| Compound | Symmetry | Theory | Result |
|---|---|---|---|
| Tm2Ta3Ge4 | P21/c | r2SCAN meta-GGA | volume 18.2 Å³ per atom |
| BeLi2SiS4(011) surface | Pc | r2SCAN meta-GGA | surface energy 0.43 J/m² |
| ScSbTe3 | Pnma | HSE06 hybrid DFT | theoretical least direct gap 1.18 eV |
| YGd3O6(12-32) surface | R-3 | r2SCAN meta-GGA | surface energy 1.34 J/m² |
| NbRuO4 | I41md | r2SCAN meta-GGA | depth of absorption at 30.4 nm by TDDFT 10.8 nm; depth of absorption at 58.4 nm by TDDFT 7.4 nm; reflectance at 30.4 nm by TDDFT 1.63 %; reflectance at 58.4 nm by TDDFT 9.1 % |
| shirokshinite (Mg2NaKSi4O10F2) | - | perturbation theory (r²SCAN) | electronic permittivity, as AMSET was given it 2.4 |
| SnIn2ZnP4 | I-42m | strained cells' levels (r²SCAN, without spin-orbit coupling) | holes' deformation potential 1.7 eV |
| Ti2SiO6 | P-31m | B3LYP | volume 9.3 Å³ per atom |
| RuCrP | Pnma | time-dependent r²SCAN | main peak of electron energy loss by TDDFT 24.1 eV |
| GaZnTlO4 | R3m | an optimally tuned hybrid (PBE-based) | tuned share of exact exchange at short range 24.7 %; spread of the Wannier function that it's tuned on 0.99 Å² |
| Pd2Li2Ge | R-3m | r2SCAN meta-GGA | bulk modulus 95 GPa |
| Er3Tl4 | R-3 | r2SCAN meta-GGA | resistivity at 300 K of a square wire 8 nm wide in r2SCAN 102.6 μΩ cm |